tetragonal Mn$_{4}$AgAl$_{5}$ (P4/mmm, No. 123) / PET-OMat-S (machine-learned potential) (remark: without LO-TO splitting) / highest-frequency Γ mode without LO–TO splitting: 327 1/cm
MnZnCd2In3 (C2/m) / MACE-MPA-0 (machine-learned potential) (remark: without LO-TO splitting) / highest-frequency Γ mode without LO–TO splitting: 167 1/cm
InBr (Cmcm), -4.5% biaxial strain in the (010) plane / DFT (LDA) (remark: without LO-TO splitting) / highest-frequency Γ mode without LO–TO splitting: 103 1/cm
rhombohedral KInCl$_{3}$ (R$\bar{3}$, No. 148) / DFT (PBEsol) (remark: without LO-TO splitting) / highest-frequency Γ mode without LO–TO splitting: 253 1/cm